Within r2SCAN+DMFT at 600 K, paramagnetic, Ca4Mo3O10 in I4/mmm is found to have an instantaneous local moment by DMFT of 1.769 μB, a lasting local moment by DMFT of 0.59 μB and a paramagnet's gap by DMFT of 0.0 eV. MnV2O4 in Fd-3m was studied in PBEsol+DMFT at 600 K, paramagnetic, where its instantaneous local moment by DMFT equals 4.818 μB, its lasting local moment by DMFT equals 4.80 μB and its paramagnet's gap by DMFT equals 0.8 eV. Within r2SCAN+DMFT at 600 K, paramagnetic, BaCuTe2O7 in Ama2 is found to have an instantaneous local moment by DMFT of 0.936 μB and a lasting local moment by DMFT of 0.85 μB. Sr2MnO4 in I4/mmm was studied in r2SCAN+DMFT at 600 K, paramagnetic, where its instantaneous local moment by DMFT equals 3.099 μB and its lasting local moment by DMFT equals 2.90 μB.